crystal  space group  system  theory  result
Bi₂SeCl  R3̄m, #166  -  DFT-HSE06  calculated energy band gap 0.00 eV
HfSb  P2₁3, #198  -  DFT-r2SCAN  average interband ε2 from 800 to 2500 nm 17.3; average 700–1350 nm optical absorption per particle volume for a small spherical nanoparticle in water 5.4 μm² per μm³; average 400–700 nm optical absorption per particle volume for a small spherical nanoparticle in water 11.3 μm² per μm³
ScCrC2  P63/mmc  compare: elements  RPBE  volume V from the Hammer–Hansen–Nørskov functional (RPBE) 10.54 Å^3/atom; RPBE formation energy -0.298 eV/atom; largest atomic magnetic moment calculated with the RPBE functional 0.00 μ_B
NbPt2  Immm  -  DFT-r2SCAN  theoretical density 16.90 g/cm³; formation energy with respect to competing phases -47 meV/atom; cohesive energy of the solid 6.70 eV/atom; electronic density of states at the Fermi level N(EF) 0.53 per eV per atom
AcAlSi₂  P3̄m1, #164  -  DFT-r2SCAN  theoretical density 5.53 g/cm³; formation energy with respect to competing phases -5 meV/atom; cohesive energy of the solid 4.60 eV/atom; electronic density of states at the Fermi level N(EF) 0.28 per eV per atom
DyTaOs2  Fm-3m  -  PBEsol, at 300 K with vibrations  vibrationally corrected PBEsol equilibrium volume at 300 K 17.14 Å^3/atom
KGe5As5P2  C2/m  -  DFT-HSE06  calculated energy band gap 1.29 eV
Rh₃In₂Se₂  R3̄m, #166  -  DFT-r2SCAN  superconducting gap variation over the Fermi surface (r2SCAN) 53 %; clean-limit coherence length 356 nm; λL (clean limit, r2SCAN) 81 nm; λ⟨ω²⟩ (r2SCAN) 106 meV²; Allen-Dynes logarithmic average frequency ωln calculated with the r2SCAN functional 11.3 meV
Tl3OBr  Pnma  -  DFT-r2SCAN  calculated direct gap Eg^dir 1.71 eV; calculated SOC-corrected band gap 1.50 eV
NaSH  P63mc  -  r2SCAN+rVV10  atomic volume 21.7 Å^3/atom
GeP₂S  Pmn2₁, #31  -  r2SCAN+rVV10  formation energy with respect to competing phases 49 meV/atom
LiSrAs  Pnma  -  r2SCAN+rVV10  electron density-of-states effective mass 0.65 m₀; lightest principal electron mass 0.23 m₀; electron effective mass in the heaviest direction 1.31 m₀; energy of the next band above the CBM at the same k-point, relative to the CBM 0.47 eV; density of states effective mass of holes mdh 0.55 m₀; mh* along the lightest direction 0.27 m₀
Sr₃Sc₂O₅I₂  I2₁3, #199  -  r2SCAN+rVV10  highest hole effective mass in any crystal direction 2.15 m₀; vertical energy spacing from the valence band edge to the next band below 0.38 eV; smallest vertical gap to the next band up among states near the conduction band edge 0.59 eV; smallest energy separation to the next band among states near the valence band maximum 0.16 eV; absolute CBM offset between spin channels 0.00 eV; energy separation between the VBM and the opposite-spin valence band edge 0.00 eV
ScCuBe2  R-3m  -  isotropic Eliashberg theory in r2SCAN  superconducting critical temperature Tc (isotropic Migdal–Eliashberg, r2SCAN) 1.0 K
YP2O6F  I212121  -  DFT (LDA)  atomic volume 13.1 Å^3/atom
SrCaO₂  P6₃/mmc, #194  -  DFT-r2SCAN  atomic volume 15.3 Å^3/atom